Relaxed structures from a DFT study of N on O's site in amorphous InGaZnO4 (cooled at 270 K/ps)

They can include metastable forms and reference structures, such as a clean host or a free molecule. Learned potentials proposed many of the starting structures, and made any amorphous part.

A periodic cell (Ga24In24NO95Zn24, charge -1), relaxed in HSE06:
168
Lattice="12.8664 0 0 0 12.8664 0 0 0 12.8664" pbc="T T T"
In 7.497 0.406 0
O 0.842 11.36 0.006
Zn 2.38 5.633 0.062
O 4.071 6.444 0.113
O 6.745 6.901 0.396
O 9.763 6.704 0.641
Zn 9.659 10.722 0.608
O 11.718 4.353 0.884
Zn 8.925 3.021 1.038
Ga 3.246 9.085 0.967
Zn 10.658 0.579 1.132
Zn 8.137 8.085 1.118
O 5.056 1.168 1.172
O 8.174 11.752 1.217
Zn 3.756 12.63 1.205
In 3.55 2.7 1.384
Ga 0.261 3.271 1.421
O 5.263 3.973 1.408
O 2.008 4.179 1.442
O 3.954 10.795 1.352
O 12.467 1.465 1.485
In 0.195 10.065 1.503
O 2.269 1.038 1.734
O 7.83 1.586 1.734
Ga 10.631 5.575 1.798
Zn 5.142 6.402 1.843
O 1.716 8.775 2.052
O 11.009 9.956 2.078
O 4.398 8.326 2.229
Zn 6.176 2.324 2.267
O 9.243 4.446 2.361
Zn 7.923 12.668 2.893
O 10.211 0.18 2.966
O 8.301 8.479 3.006
O 11.179 6.727 3.129
In 4.928 10.281 3.129
O 0.418 11.632 3.063
In 0.793 0.914 3.239
O 3.75 5.81 3.212
Ga 2.217 4.616 3.288
O 6.631 6.237 3.35
Zn 11.345 11.555 3.322
O 0.545 3.324 3.396
Ga 7.855 4.828 3.493
O 6.09 11.914 3.542
In 2.749 7.732 3.639
In 10.277 8.658 3.58
O 3.476 3.202 3.709
O 1.266 6.137 3.69
O 6.635 3.42 3.769
Zn 4.998 4.601 4.078
Ga 7.011 7.881 4.212
Ga 12.526 6.626 4.403
O 3.219 10.197 4.395
O 5.719 9.07 4.647
Zn 1.684 11.25 4.581
O 8.085 0.619 4.7
O 2.176 0.453 4.811
In 10.117 1.183 4.814
O 12.273 1.195 4.833
O 10.689 10.489 4.762
O 0.091 8.368 4.904
Zn 3.573 1.81 5.112
O 10.572 3.171 5.145
Ga 12.467 3.275 5.064
Zn 7.144 2.282 5.245
O 8.362 4.962 5.219
O 12.308 5.169 5.584
O 10.512 8.04 5.594
In 6.303 12.199 5.566
O 5.497 1.281 5.729
O 3.062 7.731 5.677
O 5.542 4.919 5.947
O 7.621 7.523 5.946
Ga 11.75 9.555 6.051
Zn 9.501 11.343 6.112
In 4.146 9.454 6.188
O 7.712 10.836 6.157
O 0.42 11.375 6.173
O 0.942 2.759 6.334
In 0.764 0.626 6.423
Ga 9.482 4.033 6.453
Ga 7.105 5.804 6.489
Zn 1.367 7.912 6.459
O 9.908 0.347 6.816
O 8.233 2.697 6.838
O 3.613 2.603 6.948
Ga 9.481 7.319 6.88
O 4.789 11.454 6.91
Ga 4.548 4.266 7.31
Ga 12.28 5.351 7.434
O 0.079 9.133 7.436
O 10.762 10.61 7.418
O 8.768 5.638 7.459
In 7.332 9.445 7.551
O 5.448 8.789 7.731
In 5.341 1.485 7.818
Ga 1.958 3.255 7.838
O 10.819 4.002 7.815
O 0.752 6.63 7.781
O 2.725 9.877 7.798
Ga 8.686 1.272 7.927
Ga 1.058 10.724 7.862
O 2.976 4.825 7.97
O 11.022 6.682 8.013
Zn 11.183 12.433 8.131
O 1.968 12.5 8.052
O 7.118 0.345 8.171
O 12.393 1.16 8.24
O 6.182 6.058 8.247
O 8.964 8.434 8.208
Ga 3.718 11.67 8.46
O 5.643 3.417 8.557
O 0.377 4.159 8.584
Ga 11.867 2.875 8.868
Ga 5.311 7.515 8.991
In 12.262 8.024 9.048
Zn 9.803 10.148 9.126
O 4.521 0.361 9.259
In 1.995 5.999 9.326
Ga 6.612 4.707 9.436
In 9.7 5.747 9.448
Zn 1.12 0.593 9.513
O 2.108 2.285 9.486
O 3.597 7.291 9.475
O 7.808 10.345 9.504
O 9.417 1.582 9.571
O 0.804 10.499 9.727
Zn 6.923 12.032 9.728
O 8.309 4.264 9.779
In 2.678 9.115 9.909
O 10.715 11.873 9.91
O 3.756 10.853 10.113
O 1.018 7.679 10.269
O 11.04 9.15 10.273
O 5.979 8.075 10.635
O 11.537 3.023 10.657
O 11.351 6.142 10.75
O 8.754 7.032 10.839
Zn 7.796 8.844 10.842
Zn 8.474 2.717 10.935
O 0.014 0.299 11.022
In 10.82 0.833 11.003
O 1.827 4.85 11.045
O 5.729 5.223 10.975
Ga 2.263 3.073 11.127
In 12.213 10.924 11.218
In 4.764 0.792 11.288
O 6.613 1.984 11.47
O 6.321 12.245 11.514
In 12.496 4.692 11.698
Zn 2.647 11.034 11.831
Ga 5.46 6.861 11.893
In 10.544 7.871 11.897
O 3.871 2.753 11.969
O 3.01 0.048 12.132
Ga 0.961 8.004 12.143
N 2.551 9.04 12.121
O 0.931 2.745 12.421
In 5.889 3.701 12.362
Zn 8.273 5.886 12.354
O 9.512 1.531 12.532
O 8.025 4.032 12.536
O 8.894 9.181 12.534
O 12.302 9 12.574
O 10.929 11.999 12.674
O 0.607 6.358 12.842
In 0.988 0.594 12.855
